Crystal, Space group, Case, Method, Remark, Result
Ge-I, -, "substitutional carbon paired with substitutional gallium (C_Ge–Ga_Ge), at the measured lattice, charge -1, atom: C with 3 Ge at 2.07 to 2.08 Å and 1 Ga at 2.09 Å, part of the defect", r2SCAN ΔSCF, such values missed their lab check; one k-point can split like atoms by about 0.3 eV, "C 1s core-level binding energy shift relative to substitutional C on the Ge site in charge state 0 -0.56 eV; initial-state term of ΔEB(C 1s) (reference: C on the Ge site, defect charge 0) -0.61 eV; C 1s XPS shift due to final-state effects (referenced to carbon substituting for germanium in the 0 charge state) 0.05 eV"
clean C54 TiSi2(001) surface, -, "C atom (bonded to 2 C and 2 Co) of intact adsorbed dicobalt hexacarbonyl tert-butylacetylene, adsorption density 0.64 nm⁻²", r2SCAN ΔSCF on r2SCAN+rVV10 geometries, "not checked against measurements; the thin slab distorts; the surface is metastable, as it has a lower form; partly dissociated, with a bond stretched by over 18%", "core-level C 1s binding-energy shift (relative to C bonded to 2 C and 2 Co in gaseous CCTBA, after adding the adsorbate-free surface's work function) -2.97 eV; initial-state part of the C 1s shift (relative to C bonded to 2 C and 2 Co in gaseous CCTBA, after adding the adsorbate-free surface's work function) -0.65 eV; final-state (screening) part of the C 1s shift (relative to C bonded to 2 C and 2 Co in gaseous CCTBA, after adding the adsorbate-free surface's work function) -2.32 eV"
amorphous SiO2 with 2.1 OSiMe3 and 2.1 OH per nm², -, "C atom (in C5H10O2; bonded to 3 H and C; one of 3 alike) of reacted tBuCOOH (turned into C6H13O2 (with CH3 from the slab, on Si)), coverage 0.69 per nm²", HSE06 ΔSCF on r2SCAN+rVV10 geometries, "not checked against measurements; one small patch, and a learned potential made the glass; the surface is metastable, as it has a lower form; other products may be lower", "core-level C 1s binding-energy shift (relative to C bonded to 3 H and C in gaseous tBuCOOH, a mean over 3 such atoms) -1.29 eV"
amorphous Si3N4 surface with 4.3 NH2 and 4.3 NH groups per nm², -, "C atom (in a molecule with no bond to the surface; bonded to 3 H and N; one of 4 alike) of intact adsorbed SiMe2(NMe2)2, adsorption density 0.86 nm⁻²", PBEsol ΔSCF on r2SCAN+rVV10 geometries, "not checked against measurements; one small patch, and a learned potential made the glass; the surface is metastable, as it has a lower form", C 1s core-level shift with respect to C bound to 3 H and N in gaseous bis(dimethylamino)dimethylsilane -1.05 eV
clean (10-10) surface of wurtzite ZnO, -, "C atom (bonded to H and 2 O, and to O of the surface) of intact adsorbed HCOOH, adsorption density 0.75 nm⁻²", PBEsol ΔSCF on r2SCAN+rVV10 geometries, "not checked against measurements; at best metastable, as a reacted form is lower", C 1s XPS chemical shift with respect to C bound to H and 2 O in gas-phase HCOOH -1.81 eV
bare hexagonal La2O3(0001) surface, -, "C atom (bonded to 3 H and Si; one of 6 alike) of intact adsorbed SiMe3(NHSiMe3), adsorption density 0.83 nm⁻²", PBEsol ΔSCF on r2SCAN+rVV10 geometries, "not checked against measurements; a little less sure, as it converged slowly", core-level C 1s binding-energy shift (relative to C bonded to 3 H and Si in gaseous SiMe3(NHSiMe3)) -0.50 eV
"NH2/H-terminated AlN(10-10) (one NH2 on each top-layer Al, one H on each top-layer N)", -, "C atom (bonded to 3 H and Al; C-Al 1.97 Å) of intact adsorbed AlMe3, adsorption density 1.08 nm⁻²", r2SCAN ΔSCF on r2SCAN+rVV10 geometries, not checked against measurements, C 1s core-level shift with respect to C bound to 3 H and Al in gaseous TMA -2.41 eV; initial-state shift ΔE_init(C 1s) relative to C bonded to 3 H and Al in a free AlMe3 molecule -1.51 eV; final-state part of the C 1s binding-energy shift vs. C bonded to 3 H and Al in gas-phase TMA -0.90 eV
"hydroxylated anatase TiO2(001), with 4.7 terminal OH per nm²", -, "C atom (in C11H24N3Zr; bonded to H, 2 C and Zr; one of 5 alike) of reacted ZrCp(NMe2)3 (turned into C11H24N3Zr (with H from the slab, on O)), coverage 0.78 per nm²", HSE06 ΔSCF on r2SCAN+rVV10 geometries, not checked against measurements; the real surface's full reconstruction is left out; other products may be lower, "ΔEB(C 1s) relative to C(H, 2 C, Zr) in gaseous ZrCp(NMe2)3 -0.13 eV"
fluorinated monoclinic HfO2(001) surface with 7.6 bridging F atoms per nm², -, "C atom (bonded to O and 2 C; one of 2 alike) of intact adsorbed acetylacetone (enol), adsorption density 0.95 nm⁻²", r2SCAN ΔSCF on r2SCAN+rVV10 geometries, "not checked against measurements; one of several forms of this termination; the surface is metastable, as it has a lower form; less sure, as electrons probably drifted into a level that the hole pulls down", "C 1s BE shift vs. C bound to O and 2 C in Hacac vapor, r(C–O) 1.25 Å, r(C–C) 1.43–1.50 Å 0.65 eV; final-state (screening) part of the C 1s shift (relative to C bonded to O and 2 C in gaseous Hacac, C-O 1.25 Å, C-C 1.43 to 1.50 Å) -1.16 eV"
hydroxylated alpha-phase Al2O3 (0001) with 15.3 × 10¹⁴ bridging OH groups per cm², -, "C atom (in a molecule with no bond to the surface; bonded to 4 C) of intact adsorbed dicobalt hexacarbonyl tert-butylacetylene, adsorption density 0.73 nm⁻²", r2SCAN ΔSCF on r2SCAN+rVV10 geometries, not checked against measurements, core-level C 1s binding-energy shift (relative to C bonded to 4 C in gaseous CCTBA) -0.87 eV; initial-state part of the C 1s shift (relative to C bonded to 4 C in gaseous CCTBA) -0.22 eV; final-state (screening) part of the C 1s shift (relative to C bonded to 4 C in gaseous CCTBA) -0.65 eV
(0001) face of ruthenium with 25% of its hcp hollows filled by oxygen in a 2×2 superstructure, -, "C atom (bonded to 3 H and Hf) of intact adsorbed Hf(MeCp)2Me(OMe), adsorption density 0.57 nm⁻²", PBEsol ΔSCF on r2SCAN+rVV10 geometries, "not checked against measurements; at best metastable, as a reacted form is lower", "core-level C 1s binding-energy shift (relative to C bonded to 3 H and Hf in gaseous Hf(MeCp)2Me(OMe), after adding the adsorbate-free surface's work function) -0.34 eV"
"hydroxylated monoclinic ZrO2(-111), with 4.5 bridging OH per nm²", -, "C atom (bonded to 3 H and Hf) of intact adsorbed Hf(MeCp)2Me(OMe), coverage 0.75 per nm²", r2SCAN ΔSCF on r2SCAN+rVV10 geometries, not checked against measurements, core-level C 1s binding-energy shift (relative to C bonded to 3 H and Hf in gaseous Hf(MeCp)2Me(OMe)) -0.54 eV; initial-state part of the C 1s shift (relative to C bonded to 3 H and Hf in gaseous Hf(MeCp)2Me(OMe)) 0.66 eV; final-state (screening) part of the C 1s shift (relative to C bonded to 3 H and Hf in gaseous Hf(MeCp)2Me(OMe)) -1.20 eV
4H-SiC/SiO2 heterostructure formed on the polar faces, -, C atom (bonded to 1 B at 1.66 Å and 3 Si at 1.88 to 1.98 Å; bonded to the added B; 1.3 Å into the 4H-SiC from the interface at the Si face (0001) of 4H-SiC) at a Si dangling bond (backed by three C) with B in place of the Si (charge 0; 1.2 Å into the 4H-SiC from the interface at the Si face (0001) of 4H-SiC) in a stack, PBEsol ΔSCF on HSE06 geometries, atoms' shifts narrowly missed their lab check; one small model of the interface, "ΔBE (C 1s, same atom, with defect minus without) 0.29 eV; ΔEB^initial(C 1s) vs. the same atom without the defect 0.36 eV; final-state term of ΔEB(C 1s) relative to the same atom in the defect-free model -0.07 eV"
bare (100) face of TiN, -, "C atom (bonded to H and 2 C, and to Ti of the surface; one of 2 alike) of intact adsorbed benzaldehyde, adsorption density 0.86 nm⁻²", RPBE ΔSCF on r2SCAN+rVV10 geometries, not checked against measurements, "core-level C 1s binding-energy shift (relative to C bonded to H and 2 C in gaseous benzaldehyde, a mean over 2 such atoms, after adding the adsorbate-free surface's work function) -3.86 eV"
bare Ir(111), -, "C atom (bonded to H and 2 C, and to Ir of the surface; one of 3 alike) of intact adsorbed HfCp(NMe2)3, coverage 0.98 per nm²", RPBE ΔSCF on r2SCAN+rVV10 geometries, "not checked against measurements; partly dissociated, with a bond stretched by over 18%", "core-level C 1s binding-energy shift (relative to C bonded to H, 2 C and Hf in gaseous HfCp(NMe2)3, after adding the adsorbate-free surface's work function) -0.77 eV"
bare (111)-oriented platinum surface, -, "C atom (in CH3; bonded to 3 H, and to Pt of the surface) of reacted SiMe3(NHSiMe3) (split into C5H16NSi2 (on Pt) and CH3 (on Pt)), adsorption density 0.94 nm⁻²", r2SCAN ΔSCF on r2SCAN+rVV10 geometries, not checked against measurements; other products may be lower, "core-level C 1s binding-energy shift (relative to C bonded to 3 H and Si in gaseous SiMe3(NHSiMe3), after adding the adsorbate-free surface's work function) -0.57 eV; initial-state part of the C 1s shift (relative to C bonded to 3 H and Si in gaseous SiMe3(NHSiMe3), after adding the adsorbate-free surface's work function) 2.40 eV; final-state (screening) part of the C 1s shift (relative to C bonded to 3 H and Si in gaseous SiMe3(NHSiMe3), after adding the adsorbate-free surface's work function) -2.97 eV"
"Y2O3(111) (bixbyite, hydroxylated, bridging OH: 3.1 nm⁻²)", -, "C atom (in C2H6In; bonded to 3 H and In; C-In 2.17 Å) of the adsorbed product of the step O-H* + InMe3 → O-InMe2* + CH4, adsorption density 0.52 nm⁻²", PBEsol ΔSCF on r2SCAN+rVV10 geometries, not checked against measurements; the product may have lower forms, ΔBE(C 1s) vs. C bonded to 3 H and In in InMe3(g) -1.69 eV
C, "Fd-3m, cubic", "substitutional boron paired with substitutional sulfur (B_C–S_C), charge +1, atom: C with 3 C at 1.53 to 1.54 Å and 1 S at 1.70 Å, 1.7 Å from the defect", HSE06 ΔSCF on r2SCAN geometries, such values missed their lab check; one k-point can split like atoms by about 0.3 eV, binding-energy shift of the C 1s photoemission peak from its position in the defect-free material 1.87 eV
bare (110)-oriented tungsten surface, -, "C atom (bonded to H and 2 C, and to 3 W of the surface) of intact adsorbed (benzene)(1,3-cyclohexadiene)ruthenium, adsorption density 0.88 nm⁻²", r2SCAN ΔSCF on r2SCAN+rVV10 geometries, "not checked against measurements; partly dissociated, with a bond stretched by over 18%", "core-level C 1s binding-energy shift (relative to C bonded to H, 2 C and Ru in gaseous Ru(C6H6)(chd), a mean over 6 such atoms, after adding the adsorbate-free surface's work function) -0.66 eV; initial-state part of the C 1s shift (relative to C bonded to H, 2 C and Ru in gaseous Ru(C6H6)(chd), a mean over 6 such atoms, after adding the adsorbate-free surface's work function) 1.86 eV; final-state (screening) part of the C 1s shift (relative to C bonded to H, 2 C and Ru in gaseous Ru(C6H6)(chd), a mean over 6 such atoms, after adding the adsorbate-free surface's work function) -2.52 eV"
bare Cu(100), -, "C atom (in CH3; bonded to 3 H, and to 2 Cu of the surface) of the adsorbed product of the step AlMe3 → AlMe2* + Me*, coverage 0.99 per nm²", r2SCAN ΔSCF on r2SCAN+rVV10 geometries, not checked against measurements; the product may have lower forms, "ΔBE(C 1s) vs. C bonded to 3 H and Al in AlMe3(g) (adsorbate-free surface work function added) -1.57 eV; initial-state part of the C 1s shift (relative to C bonded to 3 H and Al in gaseous AlMe3, after adding the adsorbate-free surface's work function) 1.63 eV; final-state (screening) part of the C 1s shift (relative to C bonded to 3 H and Al in gaseous AlMe3, after adding the adsorbate-free surface's work function) -3.20 eV"
bare (100) face of MgO, -, "C atom (bonded to 2 C and F) of intact adsorbed hexafluorobutadiene, adsorption density 0.71 nm⁻²", PBEsol ΔSCF on r2SCAN+rVV10 geometries, "not checked against measurements; at best metastable, as a reacted form is lower", carbon 1s core-level binding-energy shift relative to carbon bonded to 2 carbon and F in gaseous C4F6 -2.58 eV
gaseous ethylenediamine, -, "C atom (bonded to 2 H, N and C; one of 2 alike), isolated, in vacuum", all-electron r2SCAN ΔSCF on r2SCAN+rVV10 geometries, -, ΔBE(C 1s) vs. gas-phase CH4 (reference C bonded to 4 H) 0.44 eV
"Si(111), with one Cl on each top Si atom", -, "C atom (in C4H10AlO; bonded to 3 H and C; one of 2 alike) of reacted AlMe2(OiPr) (split into C4H10AlClO (with Cl from the slab, with no bond to the surface) and CH3 (on Si)), coverage 0.87 per nm²", HSE06 ΔSCF on r2SCAN+rVV10 geometries, not checked against measurements; other products may be lower, C 1s BE shift from gas-phase Al(CH3)2(OiPr) (reference atom: C bonded to 3 H and C) -0.72 eV
GaN(0001) surface with 3/4 of the topmost Ga atoms terminated by NH2 and the remaining 1/4 by NH3, -, "C atom (in C5HF6O2, which has no bond to the surface; bonded to H and 2 C) of reacted hexafluoroacetylacetone (enol) (split into C5HF6O2 (with no bond to the surface) and H (on N)), adsorption density 0.95 nm⁻²", r2SCAN ΔSCF on r2SCAN+rVV10 geometries, not checked against measurements; the slab has an unscreened polarization field; other products may be lower, shift in carbon 1s binding energy from that of carbon bonded to hydrogen and 2 carbon atoms in hexafluoroacetylacetone vapour -3.43 eV; initial-state part of the C 1s shift (relative to C bonded to H and 2 C in gaseous Hhfac) -2.23 eV; final-state (screening) part of the C 1s shift (relative to C bonded to H and 2 C in gaseous Hhfac) -1.20 eV